First-principles data

At the DFT-r2SCAN level, Li6AsS5At (space group P1, #1) shows an average volume of lithium atoms by Bader partitioning of 3.9 Å³, an average volume of arsenic atoms by Bader partitioning of 13.9 Å³, an average volume of sulfur atoms by Bader partitioning of 35.7 Å³ and an average volume of astatine atoms by Bader partitioning of 58.2 Å³.